DFT results

According to r2SCAN+rVV10, CrGeTeO8 (space group C2221) has a net moment of 0.00 μB per atom. According to r²SCAN, CuPt2O3 (space group C2/m) (remark: the magnetic order is undecided) has a net moment of 0.00 μB per atom. According to r²SCAN, KTi3N4 (space group R-3m) has a net moment of 0.00 μB per atom. At the r²SCAN level, CsCl-type ZrRu shows a net moment of 0.00 μB per atom.